First-principles data

| Crystal | Space group | Functional | Energy separation between the two highest valence bands [eV] |
|---|---|---|---|
| Na₃Sm₂DySe₆ (sodium samarium dysprosium selenide) | C2/m | r2SCAN+rVV10 | 0.00 |
| Rb2GeCl6 | Fm-3m | r2SCAN+rVV10 | 0.00 |
| C₆H₁₄AgClN₂O₄ | P2₁/m | r2SCAN+rVV10 | 0.02 |
| SnReO₄Cl | Pmn2₁ | r2SCAN+rVV10 | 0.00 |
| KBH₄ | R3̄m | r²SCAN | 0.00 |
| Fr₃OsH₇ (francium osmium hydride) | Fmm2 | r²SCAN | 0.00 |
| half-Heusler ZrNiGe | - | r²SCAN | 0.00 |
| orthorhombic Bi₂MoO₆ | - | r²SCAN | 0.00 |
| TlBi₂ScO₆ (thallium bismuth scandium oxide) | R3 | r²SCAN | 0.02 |
| K4Pa3TaN8 | R-3m | r²SCAN | 0.00 |
| C19H16N2O4 | P1 | r2SCAN+rVV10 | 0.49 |
| Ra(OH)2·H2O | P21/m | r²SCAN | 0.00 |